Calculated properties

Y2Ge2Te5 (space group P-3m1), Al substituting for Ge, 1 in 8 / rVV10 / substitution energy 0.09 eV
(11-20)-oriented MnCo surface (space group P-6m2), 4.9 Å slab / r2SCAN (remark: doubtful) / workfunction 4.21 eV
HfZrSe4 (space group C2/m), 2D form, 3 layers thick / PBE+D3(BJ) / avg. NN distance rNN 2.673 Å / thickness t measured between outermost atomic centres 15.33 Å / mean interlayer distance 6.069 Å
Ga8Te2Se3S3 (space group P3m1) / LDA (remark: doubtful: it includes the strain energy of another functional's geometry) / alloy formation enthalpy from the P3m1 parent compounds Ga4TeSe3 and Ga4TeS3 4.928 meV atom⁻¹